First-principles data

Y₂Co₂CAl₂ [C2/m]; PET-OMat-S (machine-learned potential) (remark: without LO-TO splitting); ω_max(Γ) 885 cm⁻¹
Cu₂MgSrAs₂ [P3̄m1]; PET-MAD-S 1.6 (machine-learned potential); VRH shear modulus G 30.41 GPa; Young's modulus (Voigt–Reuss–Hill average) 77.97 GPa; elastic stiffness constant C11 149.2 GPa; elastic stiffness constant C12 44.94 GPa; elastic stiffness constant C13 35.85 GPa; elastic stiffness constant C33 60.62 GPa